We ran r²SCAN on O interstitial defect in a low-density amorphous InGaZnO$_{4}$ network (5.24 g cm⁻³) (at a site where it rests at charge 0 as a peroxide ion, with O bonded to Ga at 1.93 Å, In at 2.14 Å, and O bonded to In at 2.24 Å, Zn at 2.31 Å, In at 2.31 Å) (remark: a learned potential made the glass; not checked against measurements, and a related check on crystals missed; the RPA puts such levels lower in energy; one site in one model) and found that its transition level below conduction band (0/-2) is 0.63 eV.